First-principles data

GaHfPdRu (space group I4̄m2, no. 119)
functional: PET-OMAD-S (machine-learned potential)
lowest optical phonon at the zone centre (negative if imaginary): 134.2 cm⁻¹